First-principles data

The (11-20) surface of Ca3N2 (R-3c) was studied in r2SCAN, where its γ_surf equals 1.07 J m-2.

Within r²SCAN+U, NiGe2O5 (Cm) is found to have a magnetization M of 0.00 μB/atom.

Within r²SCAN+U, the (010) surface of BaMo2(P2O7)2 (C2/c) is found to have a γ_surf of 0.76 J m-2.

tetragonal CdIn₂GeAs₄ (#82) was studied in r²SCAN+rVV10, where its ΔE_f equals -0.23 eV per atom.